Simulation summary

Compound	Space group	Functional	Result
Sc6SiP2Se3	C2/m	DFT-r2SCAN	field gradient Vzz (Si) 0.29 ×10²¹ V/m²; field gradient's asymmetry (Si) 0.42; field gradient Vzz (P) 0.11 ×10²¹ V/m²; field gradient's asymmetry (P) 0.66
orthorhombic CaSi	#19	DFT-r2SCAN	electrons per atom (filled shells, Si 3p) 3.6; band centre from the valence band top (filled shells, Si 3p) -2.35 eV